{"compound": "Ni5AuZn6", "space_group": "Pmmm", "system": "Al substituting for Ni (next to 4 Ni and 8 Zn), 1 in 10", "method": "DFT (PBEsol)", "density of states within about 0.4 eV of the Fermi level [states/eV per atom]": 0.382}
{"compound": "rhombohedral VWCN", "space_group": "R3m", "method": "DFT (PBEsol)", "density of states within about 0.4 eV of the Fermi level [states/eV per atom]": 0.496}